Si adatom on W(100) by RPBE (remark: the same calculation in r2SCAN+rVV10 missed its lab check on barriers) → hopping diffusion barrier in the easiest direction 1.908 eV, hopping diffusion barrier in the second easiest direction 1.981 eV, barrier for exchange with a surface atom 2.128 eV
parallel bilayer of CdI2 sliding from AbC AbC to AbC BcA stacking, stacking sequence read from the bottom up, capital letters denote anions by r²SCAN+rVV10 (remark: not checked against measurements) → interlayer binding energy (in AbC AbC stacking) 11.68 meV/Å², sliding barrier (out of AbC AbC stacking) 16.31 meV per unit cell, sliding barrier per area (out of AbC AbC stacking) 1.049 meV/Å², sliding barrier (out of AbC BcA stacking) 14.75 meV per unit cell, peak interlayer shear stress (out of AbC AbC stacking) 208 MPa
SiIN(C(CH3)(NCH(CH3)2))(CH(CH3)2) adsorbed on Ni/Si-terminated NiSi(010) (axes b < a < c) by r²SCAN+rVV10//rev-vdW-DF2 (remark: the same calculation in rev-vdW-DF2 missed its lab check) → formation energy (against CH4(g), NH3(g), SiH4(g), HI(g) and H2(g)) 3.91 eV
amorphous SiC:H with a hydrogen content of 42 at.% (simulation cell Si40C44H60), reaction Si-Si + H2S → Si-SH + H-Si of one molecule with one Si-Si bond, one representative reaction site, Si(a)–Si(b) = 2.31 Å, attacked Si(a) bonded to 1 H, 2 C, 1 Si, leaving Si(b) bonded to 2 C, 2 Si, ∠Si(a)–Si(b)–X = 103°, 113°, 114° by PBE0-D3(BJ) on r²SCAN+rVV10 geometries (remark: not checked against measurements; the glass is a bond-switching model) → energy of the molecule beside the bond before it reacts (relative to the free gas and the empty glass) 0.11 eV